one Pt atom on free-standing pristine monolayer 1H-WSe2, at 4% biaxial tension (at the transition state for passing through) was studied in r2SCAN+rVV10 (remark: the spin state depends on the k-mesh; the top is a crossing of two electronic states), where its Hirshfeld magnetic moment of Pt equals 0.06 μ_B and its M_tot equals 2 μ_B.